DFT results

## N<sub>5</sub>Nb<sub>4</sub>Ta (P-6m2, no. 187), ε<sub>biax</sub> = -1.2% in the (11-20) plane
PBEsol results
DOS near E<sub>F</sub> (about ±0.2 eV): 0.103 states/eV per atom
E(ε) − E(0): 7.554 meV per atom
average in-plane stress (tensile positive): -9.406 GPa

## CsF<sub>7</sub>FeHf (Cmcm, no. 63)
PBE+U results
unit-cell parameter a: 6.605 Å
cell length b: 11.50 Å
lattice parameter c: 8.402 Å

## W3MoTe8 (Pmm2), +1.5% biaxial strain in the (010) plane
PBE results
theoretical E<sub>g</sub>: 0.74 eV

## KYCuO3 (Imm2), on the lattice of KScCuO3
PBEsol results
average nearest-neighbour interatomic distance: 1.999 Å
average distance from the Y site to its first coordination shell: 2.071 Å

## HfSe<sub>2</sub>Te<sub>2</sub>W (P3m1, no. 156)
vdW-DF-cx results
DOS near E<sub>F</sub> (about ±0.2 eV): 0.300 states/eV per atom

## Pd<sub>4</sub>Pt<sub>2</sub>Si<sub>3</sub> (Amm2, no. 38)
r²SCAN+rVV10 results
DOS near E<sub>F</sub> (about ±0.2 eV): 0.183 states/eV per atom

## AlInN<sub>2</sub> (P3m1, no. 156)
HSE06@PBE results
theoretical E<sub>g</sub>: 1.92 eV
measured: Al0.5In0.5N (alloy, wurtzite, P63mc): optical gap 2.56 eV (film, sputtered on sapphire, degenerate n-type 10^20-10^21 cm-3, Burstein-Moss shifted)

## N<sub>2</sub>Ni<sub>3</sub>Pd<sub>3</sub>Zn<sub>2</sub> (P4mm, no. 99)
MACE-MPA-0 (machine-learned potential) results
compression modulus: 171 GPa